Compound	Space group	Case	Theory	Result
FeCo5Ga2	I4/mmm	-	DFT-r2SCAN	density of electronic states g(E) within roughly 0.4 eV on either side of the Fermi level 0.606 states/eV per atom; spin polarization ratio near the Fermi energy -47.64 %; largest single-site spin moment (m_max) 3.068 μ_B
CrNaCs2F6(110) slab	Fm-3m, #225	6.1 Å film	PBEsol+DMFT	largest local d moment surviving at long times in the paramagnet 2.925 μ_B; maximum short-time (τ = 0) d-shell moment 3.007 μ_B